According to HSE06, the (0001) surface of GeAs4Te7 in P-3m1 (ending in Te over As, Te and Ge, from the bulk band edges) has a VBM depth below vacuum of 4.73 eV.
At the r2SCAN+rVV10 level, the (010) surface plane of orthorhombic In2Sr5P6 in No. 55 (top layer P, then Sr, In and P, from the bulk band edges) shows a VBM depth below vacuum of 3.70 eV.
According to HSE06, the (100) surface plane of trirutile magnesium bismuthate (top layer 3 O, then Bi2Mg, from the bulk band edges) has a VBM depth below vacuum of 9.03 eV.
According to r2SCAN, the (110) surface plane of monoclinic ordered AgAlTe0.5S1.5 in No. 5 (top layer Ag, then S, from the bulk band edges) has a VBM depth below vacuum of 5.74 eV.
At the HSE06 level, the (110) surface plane of orthorhombic Bi2GeO5 in No. 36 (top layer Bi, then O and O, from the bulk band edges) shows a VBM depth below vacuum of 5.64 eV.
According to HSE06, the (101) surface plane of tetragonal UCaLiF8 in No. 82 (top layer Li, then F, from the bulk band edges) has a VBM depth below vacuum of 7.40 eV.
According to HSE06, the (011) surface plane of orthorhombic Li2KBO3 in No. 62 (top layer Li, then K, from the bulk band edges) has a VBM depth below vacuum of 5.00 eV.
At the HSE06 level, the (211) surface plane of tetragonal Cu2YO4 in No. 88 (top layer Cu, then O, from the bulk band edges) shows a VBM depth below vacuum of 5.83 eV.